First-principles data

amorphous InGaZnO4 of low density (4.75 g/cm³), In atom (bonded to 5 O at 2.05 to 2.15 Å), defect-free, quenched sample 6
functional: LAK on r2SCAN geometries
remark: such values missed their lab check, which had only other elements; a learned potential made the glass
¹¹⁵In quadrupolar coupling constant C_Q: 160 MHz